Simulation summary

formula	symmetry	case	theory	result
TiCrSiN	R3m	-	DFT-PBEsol	density of states within about 0.2 eV of the Fermi energy 0.948 states/eV per atom; average vF 2.209 10⁵ m/s; spin polarisation in the vicinity of the Fermi level -2.77 %; maximum site-projected spin moment 0.368 Bohr magnetons
CuHfSi2	P4/nmm	(100) surface plane, t_film = 7.3 Å	DFT (LDA)	density of states within about 0.2 eV of the Fermi energy 0.561 states/eV per atom